DFT results

When a Cl atom (in Cl4Ta; bonded to Ta) of the adsorbed product of the step O-H* + TaCl5 → O-TaCl4* + HCl on α-cristobalite SiO2(101) with 4.9 single silanols per nm² (coverage 0.61 per nm²) is calculated with PBEsol ΔSCF on r2SCAN+rVV10 geometries (remark: not checked against measurements; the product may have lower forms), the Cl 2p3/2 binding energy shift with respect to the mean Cl bonded to Ta in the free TaCl5 molecule (5 atoms) is -0.63 eV.
When the Ta_Hf-Y_Hf complex in monoclinic HfO2 [P2_1/c, #14] (charge 0, atom: Y with 7 O at 2.16 to 2.33 Å, part of the defect) is calculated with r2SCAN, the ground-state Bader charge of Y is 2.23 e.